Simulation summary

Compound	Space group	System	Method	Remark	Result	experimental value
a free-standing (010) film of 6 cation layers cut from monoclinic (P21/c) ZrO2	-	with 1 × (3 O replaced by 2 N) on each face per 27 Å² cell	PBEsol on r²SCAN+rVV10 geometries	not checked against measurements	surface energy γ (mean of both faces, relative to the crystal and free NH3 and H2O at 0 K) 4.61 J/m^2; ΔE vs. bulk m-phase (P21/c) and free NH3 and H2O at 0 K 1283.7 meV per cation; reaction energy per 3 O replaced by 2 N in the bare film, consuming NH3 and releasing H2O (negative if favorable) 5.476 eV; absolute electrostatic potential energy difference between the vacuum regions on either side of the slab 0.00 eV	-
Mo(311)	Im-3m	unreconstructed, vicinal to (211)	RPBE on rescaled PBEsol geometries	not checked against measurements	surface energy γ 2.90 J/m^2	Mo (Im-3m): mean surface energy = 1.96 J/m² (at melting point)
isolated slab with 5 metal-atom layers built from bulk P42/nmc Hf0.5Zr0.5O2 in the (101) orientation	-	indexed on a 3.6 × 3.6 × 5.2 Å cell, Hf and Zr in alternate planes, with 2 × (O replaced by NH) on each face per 45 Å² cell	LDA on r²SCAN+rVV10 geometries	not checked against measurements	surface energy γ (mean of both faces, relative to the crystal and free NH3 and H2O at 0 K) 2.11 J/m^2; ΔE vs. bulk m-phase (P21/c) and free NH3 and H2O at 0 K 677.8 meV per cation; E(parent bulk) − E(monoclinic P21/c bulk) 84.7 meV per cation; energy of reaction of the bare film with NH3 to release H2O, per O replaced by NH (exothermic if negative) 0.934 eV	-
free-standing (110) slab of polar orthorhombic (Pca21) HfO2 with 8 cation layers	-	polar axis c, at +1.5% biaxial strain, bare	PBEsol on r²SCAN+rVV10 geometries	not checked against measurements	surface energy γ (mean of both faces, relative to the equally strained crystal) 1.61 J/m^2; energy with respect to strain-free monoclinic bulk (P21/c) 550.4 meV per cation; excess energy of the equally strained parent bulk over the zero-strain bulk monoclinic polymorph (P21/c) 79.5 meV per cation; absolute electrostatic potential energy difference between the vacuum regions on either side of the slab 0.00 eV	-
a free-standing (100) film of 3 cation layers cut from body-centred tetragonal (P42/mnm) GaN	-	indexed on a 5.5 × 5.5 × 3.2 Å cell, bare	PBEsol on r²SCAN+rVV10 geometries	not checked against measurements	surface energy γ (mean of both faces) 1.19 J/m^2; energy relative to bulk wurtzite (P63mc) 543.9 meV per cation; energy of the crystal that it was cut from relative to the bulk wurtzite (P63mc) phase 114.1 meV per cation; absolute electrostatic potential energy difference between the vacuum regions on either side of the slab 0.00 eV	-
AlIr(211)	Pm-3m	-	r²SCAN+rVV10//rev-vdW-DF2	not checked against measurements	surface energy γ 2.72 J/m^2	-
AlRu	Pm-3m	crystal surface cut parallel to the (4 4 -1) plane, unreconstructed, vicinal to (110), second lowest-energy edge termination in PBEsol at midway chemical potentials, whose least coordinated atom is Ru with 7 neighbours, with 0.5 fewer Al atoms per period than the crystal and its terraces would have	LDA on rescaled PBEsol geometries	not checked against measurements	surface energy γ (chemical potentials midway between the pure elements' limits) 3.12 J/m^2	-
substrate-free TiO2 film (tetragonal rutile, P42/mnm) with (101) orientation and 6 layers of cations	-	2×1 cell, with 5 H2O taken up on each face per 50 Å² cell	r²SCAN on r²SCAN+rVV10 geometries	the same calculation in r2SCAN+rVV10 missed its lab check	surface energy γ (mean of both faces, relative to the crystal and free H2O at 0 K) -0.53 J/m^2; adsorption energy per H2O relative to the bare film (negative if favorable) -1.104 eV	-
CoSi2(100)	Fm-3m	outer planes as cut: Si2/Co/Si2/Co at depths of 0.0/1.3/2.7/4.0 Å	RPBE//rev-vdW-DF2	not checked against measurements	surface energy γ (at mid-range chemical potentials) 1.68 J/m^2	-
HfSi(101)	Pnma	outer planes as cut: Hf/Hf/HfSi/Si at depths of 0.0/0.4/1.5/1.9 Å, axes: 6.9 × 3.8 × 5.2 Å	RPBE//rev-vdW-DF2	not checked against measurements	surface energy γ (at mid-range chemical potentials) 2.54 J/m^2	-
Al3Nb(110)	I4/mmm	outer planes as cut: AlNb/Al2/AlNb/Al2 at depths of 0.0/1.4/2.7/4.1 Å, axes: 3.8 × 3.8 × 8.6 Å	optB88-vdW//rev-vdW-DF2	not checked against measurements	surface energy γ (at mid-range chemical potentials) 2.56 J/m^2	-
RhSi	Pnma	(001) surface, outer planes as cut: Rh/Rh/Si/Si at depths of 0.0/0.6/1.5/2.3 Å, axes: 5.6 × 3.1 × 6.4 Å	RPBE//rev-vdW-DF2	not checked against measurements	surface energy γ (at mid-range chemical potentials) 2.38 J/m^2	-
unsupported orthorhombic GeO2(100) film (α-PbO2 type, Pbcn, 5 cation layers)	-	indexed on a 4.3 × 5.3 × 4.8 Å cell, bare	PBEsol on r²SCAN+rVV10 geometries	not checked against measurements	surface energy γ (mean of both faces) 1.63 J/m^2; energy with the rutile-structured bulk (P42/mnm) taken as zero 615.8 meV per cation; energy of the bulk counterpart above bulk rutile (P42/mnm) 98.0 meV per cation; absolute electrostatic potential energy difference between the vacuum regions on either side of the slab 0.01 eV	-
AlNi	Pm-3m	crystal surface cut parallel to the (5 -1 1) plane, unreconstructed, vicinal to Al-ended (100), lowest-energy edge termination in PBEsol at midway chemical potentials, whose least coordinated atom is Al with 7 neighbours, with 1 fewer Al atom per period than the crystal and its terraces would have	RPBE on rescaled PBEsol geometries	not checked against measurements	surface energy γ (chemical potentials midway between the pure elements' limits) 1.87 J/m^2	-
TiN(501)	Fm-3m	unreconstructed, vicinal to (100)	RPBE on rescaled PBEsol geometries	not checked against measurements	surface energy γ 1.31 J/m^2	-
AlMo3(100)	Pm-3n	outer planes as cut: AlMo2/Mo/AlMo2/Mo at depths of 0.0/1.2/2.5/3.7 Å	RPBE//rev-vdW-DF2	not checked against measurements	surface energy γ (at mid-range chemical potentials) 2.44 J/m^2	-